Compound & Space group & System & Method & DMFT bandgap E$_g$ in the PM phase [eV] & Largest screened local moment along one axis from paramagnetic DMFT [μ_B] & Highest DMFT-calculated instantaneous local moment along the quantization axis [μ_B] \\
\hline
AlNb$_2$O$_6$ & P4$_2$/mnm, #136 & double counting: following, bands: r2scan, kelvin: 600 & r²SCAN+DMFT at 600 K, paramagnetic & 0.0 & 0.33 & 1.39 \\